Simulation summary

hexagonal Rb₅KBi₂ (P6̄m2, #187) was studied in r2SCAN+rVV10, where its field gradient Vzz (K) equals 3.28 ×10²¹ V/m², its field gradient's asymmetry (K) equals 0.00, its quadrupole coupling size (K) equals 4.78 MHz and its highest NQR line (K) equals 2.39 MHz.
Within r2SCAN meta-GGA, Y4AgAu2 (R-3m) is found to have a field gradient Vzz (Ag) of 1.15 ×10²¹ V/m² and a field gradient's asymmetry (Ag) of 0.00.
Within r2SCAN+U, tetragonal ZnMn₂F₆ (P4₂/mnm, #136) is found to have a field gradient Vzz (Zn) of 2.12 ×10²¹ V/m², a field gradient's asymmetry (Zn) of 0.13, a quadrupole coupling size (Zn) of 6.26 MHz, a highest NQR line (Zn) of 1.87 MHz, a field gradient Vzz (Mn) of 2.60 ×10²¹ V/m² and a field gradient's asymmetry (Mn) of 0.04.
Within r2SCAN+rVV10, orthorhombic CsRb₂InAs₂ (Ibam, #72) is found to have a field gradient Vzz (As) of -16.0 ×10²¹ V/m², a field gradient's asymmetry (As) of 0.21, a quadrupole coupling size (As) of 120 MHz and a highest NQR line (As) of 60.4 MHz.